Calculated properties

CaLuGaSi (Amm2) / HSE03 / density of states within about 0.2 eV of the Fermi level: 0.549 states/eV per atom
YRu2SiP (I4mm) / TM / density of states within about 0.2 eV of the Fermi level: 0.339 states/eV per atom